Calculated properties

formula  symmetry  system  functional  result
ZnAu2Sr2Si5  Amm2  +1% strain along the [100] axis, no transverse cell relaxation  HSE06 hybrid DFT  computed electronic band gap 0.00 eV
PdRbCsH2  R3m  -  DFT (PBEsol)  lowest optical-branch frequency at the BZ center (negative for an imaginary mode) 47.81 cm-1